PBEsol run on K2YO6I (Fm-3m), +1% biaxial strain in the (001) plane finished: energy relative to the unstrained structure = 2.311 meV per atom, mean in-plane stress (negative in compression) = 2.856 GPa